According to PBEsol on r2SCAN+rVV10 geometries, a free-standing (101) film of 2 cation layers cut from anatase (I41/amd) TiO2 (bare) (remark: not checked against measurements; these methods wrongly put other TiO2 phases below rutile) has a total energy referenced to the bulk rutile structure (space group P42/mnm) of 250.2 meV per cation and an E_rel of the parent bulk (ref. bulk rutile, P42/mnm) of -63.4 meV per cation.